Calculations on dissociation of adsorbed Al(C2H5)F2 into Al(C2H5)F* and F* on Al-terminated Ni2Al3(10-11) with rev-vdW-DF2 yield a TS Al···F distance (bond cleavage) of 3.31 Å, a magnitude of the TS imaginary frequency with the slab atoms held fixed of 38 cm⁻¹, a net Bader charge of the adsorbate at the transition state of -1.54 e and a zero-point energy correction to the forward activation energy of -0.02 eV. Calculations on Al(N(CH3)2)F2* → Al(N(CH3)2)F* + F* on the Al/Ru-terminated RuAl(110) surface with rev-vdW-DF2 yield a TS Al···F distance (bond cleavage) of 2.62 Å, a magnitude of the TS imaginary frequency with the slab atoms held fixed of 104 cm⁻¹, a net Bader charge of the adsorbate at the transition state of -0.21 e and a zero-point energy correction to the forward activation energy of -0.03 eV.